Computed values

Compound	Space group	Functional	Volume [Å³/atom]
Ga5InN6	R3	GFN1-xTB (tight binding)	13.6
RuSi2	Fm-3m	PBE	15.4